DFT results

[r2SCAN+U] manganese tungsten oxide Mn3WO6 in No. 148, (11-20) slab (remark: with the H2O and NH3 split): adsorption energy of H2O on a metal or metalloid ion less that of NH3 = -0.43 eV
[r2SCAN] barium scandium oxide Ba2Sc2O5 in No. 46, (110) slab, on: cation (remark: with the H2O and NH3 split): adsorption energy of H2O on a metal or metalloid ion less that of NH3 = -0.91 eV